- amorphous Ru37Ta37N26 with one added Bi atom, seeded in the largest open-volume sites and relaxed, site-averaged: PBEsol on r²SCAN geometries (remark: the same calculation in r2SCAN missed its lab check; a learned potential made the glass; single hops understate the barrier to diffusion) minimum single-hop barrier 3.65 eV, transition-state solution energy for the easiest hop, relative to bulk bismuth 5.88 eV
- an extra Ga atom in amorphous W64B20N16, relaxed from the largest voids, mean over sites: PBEsol on r²SCAN geometries (remark: the same calculation in r2SCAN missed its lab check; a learned potential made the glass; the glass settled further at some sites; other atoms move most in some hops; single hops understate the barrier to diffusion) minimum single-hop barrier 2.56 eV, transition-state solution energy for the easiest hop, relative to bulk gallium 2.94 eV
- an extra V atom in amorphous Mo2C, relaxed from the largest voids, mean over sites: PBEsol on r²SCAN geometries (remark: the same calculation in r2SCAN missed its lab check; a learned potential made the glass; single hops understate the barrier to diffusion) minimum single-hop barrier 2.18 eV, transition-state solution energy for the easiest hop, relative to bulk vanadium 2.15 eV
- amorphous W50Si20N30 with one added Sn atom, seeded in the largest open-volume sites and relaxed, site-averaged: r2SCAN meta-GGA (remark: this method missed its lab check; a learned potential made the glass; other atoms move most in some hops; single hops understate the barrier to diffusion) minimum single-hop barrier 2.12 eV, transition-state solution energy for the easiest hop, relative to bulk tin 3.94 eV
- amorphous Ta39Al14N47 with one added Zr atom, seeded in the largest open-volume sites and relaxed, site-averaged: r2SCAN meta-GGA (remark: this method missed its lab check; a learned potential made the glass; some hops end in hardly any well; other atoms move most in some hops; single hops understate the barrier to diffusion) minimum single-hop barrier 2.89 eV, transition-state solution energy for the easiest hop, relative to bulk zirconium 2.43 eV
- amorphous Ni50Ta50 with one added Re atom, seeded in the largest open-volume sites and relaxed, site-averaged: r2SCAN meta-GGA (remark: this method missed its lab check; a learned potential made the glass; single hops understate the barrier to diffusion) minimum single-hop barrier 1.45 eV
- amorphous TaB2 with one added V atom, seeded in the largest open-volume sites and relaxed, site-averaged: PBEsol on r²SCAN geometries (remark: the same calculation in r2SCAN missed its lab check; a learned potential made the glass; single hops understate the barrier to diffusion) minimum single-hop barrier 3.22 eV, transition-state solution energy for the easiest hop, relative to bulk vanadium 2.26 eV
- amorphous W64B20N16 with one added Ag atom, seeded in the largest open-volume sites and relaxed, site-averaged: PBEsol on r²SCAN geometries (remark: the same calculation in r2SCAN missed its lab check; a learned potential made the glass; the glass settled further at some sites; other atoms move most in some hops; single hops understate the barrier to diffusion) minimum single-hop barrier 2.37 eV, transition-state solution energy for the easiest hop, relative to bulk silver 4.16 eV
- amorphous NbN with one added La atom, seeded in the largest open-volume sites and relaxed, site-averaged: RPBE on r²SCAN geometries (remark: the same calculation in r2SCAN missed its lab check; a learned potential made the glass; other atoms move most in some hops; single hops understate the barrier to diffusion) minimum single-hop barrier 1.75 eV
- amorphous Ta50C25N25 with one added La atom, seeded in the largest open-volume sites and relaxed, site-averaged: RPBE on r²SCAN geometries (remark: the same calculation in r2SCAN missed its lab check; a learned potential made the glass; other atoms move most in some hops; single hops understate the barrier to diffusion) minimum single-hop barrier 2.45 eV, transition-state solution energy for the easiest hop, relative to bulk lanthanum 3.49 eV
- amorphous Ti35Al15N50 with one added Ga atom, seeded in the largest open-volume sites and relaxed, site-averaged: PBEsol on r²SCAN geometries (remark: the same calculation in r2SCAN missed its lab check; a learned potential made the glass; single hops understate the barrier to diffusion) minimum single-hop barrier 1.06 eV, transition-state solution energy for the easiest hop, relative to bulk gallium 2.19 eV
- amorphous Ir45Ta55 with one added Ti atom, seeded in the largest open-volume sites and relaxed, site-averaged: r2SCAN meta-GGA (remark: this method missed its lab check; a learned potential made the glass; single hops understate the barrier to diffusion) minimum single-hop barrier 1.55 eV